Simulation summary

| Compound | Space group | Functional | Remark | Highest optical phonon frequency at Γ [cm^-1] |
|---|---|---|---|---|
| CdZnSe2 | P3m1 | PBEsol | without LO-TO splitting | 209 |